tetragonal In2Te (112) surface (space group P4/nmm, #129) by r2SCAN+rVV10 → work function φ 4.24 eV
hexagonal Rh3InBi2 (10-12) surface (space group P6/mmm, #191) by r2SCAN+rVV10 → work function φ 4.30 eV
hexagonal Cu7Ge2 (10-10) surface (space group P-62m, #189) by r²SCAN → work function φ 4.57 eV